{"formula": "a-Si0.74Ta0.26O2.13", "xc": "r²SCAN", "remark": "a learned potential made the glass", "formation energy [eV/atom]": -2.917}
{"formula": "a-Sc–O (40 at.% Sc and 60 at.% O)", "case": "substitutional Cl impurity at the O site, average over sites", "xc": "HSE", "remark": "this method missed its lab check; a learned potential made the glass; only 1 of 6 sites gave a value", "vertical level above valence band (charge 0 to +1) [eV]": 3.61, "vertical level below conduction band (charge 0 to +1) [eV]": 1.70}
{"formula": "a-Al0.38Y0.23Si0.21B0.18O1.6", "xc": "r²SCAN+rVV10", "remark": "a learned potential made the glass", "density [g/cm³]": 3.336, "Young's modulus [GPa]": 95.699, "mean coordination of the cations": 4.605, "mean bond length [Å]": 1.889, "formation energy [eV/atom]": -3.204}
{"formula": "a-SiN (atomic ratio Si:N = 42.9:57.1)", "case": "substitutional Sb impurity at the Si site, average over sites, Fermi level at the valence band maximum, referenced to rhombohedral Sb and to Si", "xc": "r²SCAN", "remark": "the same calculation in HSE06 failed its lab check in oxides; a learned potential made the glass", "formation energy (charge +1) [eV]": 4.46, "formation energy (charge 0) [eV]": 5.38, "formation energy (charge -1) [eV]": 6.33}
{"formula": "a-Al–O (40 at.% Al and 60 at.% O)", "case": "substitutional Os impurity at the Al site", "xc": "HSE", "remark": "this method failed its lab check; a learned potential made the glass", "standard deviation over sites of the transition level above valence band (+3/+2) [eV]": 0.41, "standard deviation over sites of the transition level above valence band (+2/+1) [eV]": 0.23, "standard deviation over sites of the transition level above valence band (+1/0) [eV]": 0.20, "standard deviation over sites of the transition level above valence band (0/-1) [eV]": 0.28}
{"formula": "a-Sn0.58Zn0.23In0.19Ox", "xc": "r²SCAN+rVV10", "remark": "a learned potential made the glass", "density [g/cm³]": 6.436, "Young's modulus [GPa]": 118.921, "mean coordination of the cations": 5.462, "mean bond length [Å]": 2.071, "formation energy [eV/atom]": -1.727}
{"formula": "a-Ti–O (33.3 at.% Ti and 66.7 at.% O)", "case": "substitutional Au impurity at the Ti site, site average, EF − EV = 0, elemental references: fcc Au, omega-phase Ti", "xc": "r²SCAN", "remark": "the same calculation in HSE06 failed its lab check; a learned potential made the glass", "formation energy (charge 0) [eV]": 11.03, "formation energy (charge -1) [eV]": 11.62, "formation energy (charge -2) [eV]": 13.78, "formation energy (charge -3) [eV]": 15.39}
{"formula": "a-Hf0.48Sc0.23Al0.19La0.1O1.74", "xc": "r²SCAN+rVV10", "remark": "a learned potential made the glass; this method failed its lab check; its conductivities tend to be low", "Allen-Feldman thermal conductivity (600 K) [W/(m K)]": 1.00}